Calculated properties

Calculations on Cu2NiO3 (001) (space group Pmmn, No. 59) (Ni-terminated, with O and 2 Cu beneath, from the bulk band edges) with r2SCAN+U yield a valence band maximum below the vacuum level of 4.2 eV. Calculations on a Cu vacancy (V_Cu) in KCuS (space group Pnma, No. 62) with r2SCAN+rVV10 with HSE06 band edges yield an unpaired electron count at charge +1 of 0.00, an unpaired electron count at charge 0 of 1 and an unpaired electron count at charge -1 of 0.00. Calculations on an O vacancy (V_O) in Ag2SeO3 (space group P21/c, No. 14) (crystallographic site 4e, x/a = 0.31, y/b = 0.22, z/c = 0.81) with r2SCAN with HSE06 band edges (remark: further charges may be stable; From another starting structure this defect rearranged the whole cell, so a lower form exists, its energies are upper limits, and its levels may be wrong) yield an unpaired electron count at charge +2 of 0.00, an unpaired electron count at charge +1 of 1 and an unpaired electron count at charge 0 of 0.00. With r2SCAN+rVV10, we obtain for La8IrSe4S3 (01-12) (space group R-3m, No. 166) (La4IrSe2S-terminated, with La4Se2S2 beneath) an electron work function of 2.8 eV.